Calculated properties

BaCu₂Ge₃O₉·H₂O (Cmcm) by r²SCAN (remark: has imaginary modes) -> most negative vibrational frequency of the lattice -42 cm^-1, frequency of the highest phonon mode 3419 cm^-1, highest LO phonon frequency at Γ 3419 cm^-1
YGaS3 (Ama2) by r²SCAN+rVV10 (remark: has imaginary modes) -> most negative vibrational frequency of the lattice -14 cm^-1, frequency of the highest phonon mode 428 cm^-1, highest LO phonon frequency at Γ 428 cm^-1
CaTiGe₂O₇ (C2) by r²SCAN (remark: has imaginary modes) -> most negative vibrational frequency of the lattice -24 cm^-1, frequency of the highest phonon mode 916 cm^-1, highest LO phonon frequency at Γ 906 cm^-1
Ag2CrO2(PO4) (C2/m) by r²SCAN+U (remark: has imaginary modes) -> most negative vibrational frequency of the lattice -15 cm^-1, frequency of the highest phonon mode 1098 cm^-1, highest LO phonon frequency at Γ 1081 cm^-1
tetragonal SrC2 (I4/mmm) by r²SCAN (remark: has imaginary modes) -> most negative vibrational frequency of the lattice -58 cm^-1, frequency of the highest phonon mode 1909 cm^-1
C₆H₆Cl₂FeN₂S₂ (C2/c) by r²SCAN+rVV10 (remark: has imaginary modes) -> most negative vibrational frequency of the lattice -154 cm^-1, frequency of the highest phonon mode 3240 cm^-1
Ag₂HgGeSe₃S (Cm) by r²SCAN+rVV10 (remark: has imaginary modes) -> most negative vibrational frequency of the lattice -12 cm^-1
CaSi(PO₄)₂ (C2/m) by r²SCAN (remark: has imaginary modes) -> most negative vibrational frequency of the lattice -82 cm^-1, frequency of the highest phonon mode 1269 cm^-1, highest LO phonon frequency at Γ 1269 cm^-1
Bi12RuO20 (I23) by r²SCAN (remark: has imaginary modes) -> most negative vibrational frequency of the lattice -40 cm^-1, frequency of the highest phonon mode 651 cm^-1
KSn₂(AsO₄)₃ (R-3c) by r²SCAN (remark: has imaginary modes) -> most negative vibrational frequency of the lattice -87 cm^-1, frequency of the highest phonon mode 1013 cm^-1, highest LO phonon frequency at Γ 1013 cm^-1
BaLa₂F₈ (C2/m) by r²SCAN (remark: has imaginary modes) -> most negative vibrational frequency of the lattice -47 cm^-1, frequency of the highest phonon mode 462 cm^-1, highest LO phonon frequency at Γ 462 cm^-1
Sm₃OsO₇ (Cmcm) by r²SCAN (remark: has imaginary modes) -> most negative vibrational frequency of the lattice -45 cm^-1, frequency of the highest phonon mode 822 cm^-1
CaY₂PdO₆ (P2₁/c) by r²SCAN (remark: has imaginary modes) -> most negative vibrational frequency of the lattice -70 cm^-1, frequency of the highest phonon mode 689 cm^-1, highest LO phonon frequency at Γ 689 cm^-1
Y₃Ag₃TiSe₈ (R-3m) by r²SCAN+rVV10 (remark: has imaginary modes) -> most negative vibrational frequency of the lattice -18 cm^-1, frequency of the highest phonon mode 246 cm^-1, highest LO phonon frequency at Γ 246 cm^-1
K2SrTa2O7 (I4/mmm) by r²SCAN (remark: has imaginary modes) -> most negative vibrational frequency of the lattice -24 cm^-1, frequency of the highest phonon mode 912 cm^-1, highest LO phonon frequency at Γ 821 cm^-1
CsEr₂Cu₃Se₅ (Cmcm) by r²SCAN (remark: has imaginary modes) -> most negative vibrational frequency of the lattice -44 cm^-1, frequency of the highest phonon mode 235 cm^-1, highest LO phonon frequency at Γ 235 cm^-1
Rb₂YInI₆ (R3) by r²SCAN+rVV10 (remark: has imaginary modes) -> most negative vibrational frequency of the lattice -7 cm^-1, frequency of the highest phonon mode 181 cm^-1, highest LO phonon frequency at Γ 181 cm^-1
LiTlThSe3 (Cmcm) by r²SCAN+rVV10 (remark: has imaginary modes) -> most negative vibrational frequency of the lattice -11 cm^-1, frequency of the highest phonon mode 420 cm^-1, highest LO phonon frequency at Γ 420 cm^-1
lanthanum vanadite (Imma) by r²SCAN+U (remark: has imaginary modes) -> most negative vibrational frequency of the lattice -421 cm^-1, frequency of the highest phonon mode 693 cm^-1
Ca3(BO3)2 (P-1) by r²SCAN (remark: has imaginary modes) -> most negative vibrational frequency of the lattice -55 cm^-1, frequency of the highest phonon mode 1419 cm^-1, highest LO phonon frequency at Γ 1419 cm^-1
In₃WO₇ (P1) by r²SCAN+U (remark: has imaginary modes) -> most negative vibrational frequency of the lattice -42 cm^-1, frequency of the highest phonon mode 907 cm^-1, highest LO phonon frequency at Γ 907 cm^-1
paramontroseite VO2 (Pnma) by r²SCAN+U (remark: has imaginary modes) -> most negative vibrational frequency of the lattice -177 cm^-1
Ca₅As₃F (I4/mcm) by r²SCAN (remark: has imaginary modes) -> most negative vibrational frequency of the lattice -18 cm^-1, frequency of the highest phonon mode 370 cm^-1, highest LO phonon frequency at Γ 365 cm^-1
YAg2CuF8 (P-1) by r²SCAN (remark: has imaginary modes) -> most negative vibrational frequency of the lattice -49 cm^-1